Calculated properties

Task: estimate the r2SCAN+rVV10 result for the reaction MeOH → OMe* + H* (dissociative adsorption) on unpassivated InP(110) surface (1.47 nm² supercell).
Answer: bond distance of the new H-P bond in the product state 1.42 Å and bond distance of the new O-In bond in the product state 2.02 Å

Q: What does rev-vdW-DF2//r2SCAN+rVV10 give for the reaction SiH2I2(g) → SiH2I* + I* (dissociative adsorption; SiH2I goes to the Si rest atom and I to the Si adatom) at an adatom and the nearest rest atom (bare Si and bare Si) on clean Si(111)-(2×2) adatom reconstruction (1.54 nm² supercell) (remark: not checked against measurements)?
A: The E_ads before reaction (negative = bound) is -0.62 eV and the product energy referenced to the separated reactants is -2.27 eV.

Q: What does B3LYP-D4/C-PCM with no outer waters give for [Bi(H3SiO4)2(H2O)3]⁺ dissolved in water (roughly square pyramidal, singlet, ligand bound by 2 O, protonated at O ×6; ligand, in any protonation state: silicate)?
A: The length of the O–H bond to the most positive H atom is 0.973 Å, the ZPE correction is 442.2 kJ/mol and the number of atoms directly bonded to the bismuth atom is 5.

Q: What does r2SCAN+rVV10+SOC give for Se-site Zr in free-standing 2H-WSe2 single layer (remark: such values missed their lab check)?
A: The ε(1+/0) − Ev is -0.20 eV, the Ec − ε(1+/0) is 1.61 eV and the position of the +1/0 defect transition level relative to E_vac is -5.29 eV.